DFT results

When Li2TbTl (Fm-3m) (temperature: 300, doping: 20) is calculated with r²SCAN (remark: 4f levels left out), the conductivity mass with 10²⁰ electrons per cm³ at 300 K is 0.36 mₑ, the complexity factor with 10²⁰ electrons per cm³ at 300 K is 11.0, the conductivity mass with 10²⁰ holes per cm³ at 300 K is 0.33 mₑ and the complexity factor with 10²⁰ holes per cm³ at 300 K is 4.1.